Simulation summary

The etch step (*N)2(*NH)Zr(NH2) + HF(g) + H2O(g) → (*N)2(*NH)ZrF + H2O(g) + NH3(g) (HF replacing NH2, with H2O as the proton's relay; Zr in place of the reacting Si atom; the site also has a dative bond to *NH) on NH2/NH-terminated β-Si3N4(0001) (6.0 NH2/nm², 6.0 NH/nm²) (periodic slab with a lateral area of 1.50 nm²) was studied in rev-vdW-DF2//r2SCAN+rVV10 (remark: not checked against measurements; a proton is already shared or passed in the adsorbed state), where its co-adsorption energy of both molecules before reaction (negative if bound) equals -1.45 eV.
Within HSE06, a titanium interstitial defect (Ti_i) in InAl3P4 (space group P-43m) (ordered phase of the alloy) (remark: a lower state may be missing; less sure for a partly filled d or f shell; the host's gap may be too narrow; this method missed its lab check) is found to have a transition level above valence band (+3/+2) of 0.41 eV, a transition level below conduction band (+3/+2) of 1.99 eV, a transition level above valence band (+2/+1) of 0.97 eV and a transition level below conduction band (+2/+1) of 1.44 eV.
Within r2SCAN+rVV10, hydroxylated α-Al2O3(1-102), with 4.1 terminal OH and 4.1 bridging OH per nm², after adsorbing 6.6 HF per nm² (1.22 nm² cell) (remark: a rebuilt layer, which a real surface needn't reach; from a provisional projection; the starting surface has a lower form) is found to have a mean F-Al ICOHP (added F bonded to 1 Al) of -6.61 eV and a mean F-Al bond order ICOBI (added F bonded to 1 Al) of 0.47.
Within rev-vdW-DF2, a 2-atom Mg cluster on the bare m-HfO2(-111) surface (minimum-energy configuration found, non-reacted with the surface) (remark: the same calculation in r2SCAN+rVV10 missed its lab check; rests on an intact structure that is metastable against reacting with the surface) is found to have a binding energy per atom against isolated adatoms (positive if bound) of -0.04 eV and an energy to detach one atom as an isolated adatom of -0.09 eV.
an In dangling bond (backed by two As and one O) near the interface of Al2O3 on In-terminated InAs(001) (0.7 Å into the InAs from interface 2, the lower cation-terminated (001) face of InAs against Al2O3, total charge 0, reaction: In• + HF → In-F + H) was studied in LC-ωPBE (remark: one path at one site in one model; not checked against measurements), where its reaction energy from separated reactants to separated products equals 0.67 eV.
an isolated Zr adatom on the bare RuAl(110) surface was studied in r2SCAN+rVV10 (remark: this method missed its lab check on metal adatoms; the program warned about an electronic state; the slab's magnetism may be an artefact), where its adsorption energy from the free atom (negative if bound) equals -6.696 eV.
One He atom in non-crystalline GeO2 was studied in rev-vdW-DF2 on r2SCAN+rVV10 geometries (remark: not checked against measurements; a learned potential made the glass), where its solution energy at the lowest site (from the free gas, negative if bound, median over 5 cells) equals -0.05 eV.
a 5-layer stack of H-MoTe2 in AbA BcB CaC BcB AbA stacking (sites lettered from the bottom, anions in capitals) was studied in rev-vdW-DF2 (remark: not checked against measurements), where its lattice constant (fixed at the lone layer's) equals 3.523 Å, its electrostatic potential step (vacuum above minus below) equals 0.0 mV and its out-of-plane 2D polarization (positive upward) equals 0.000 pC/m.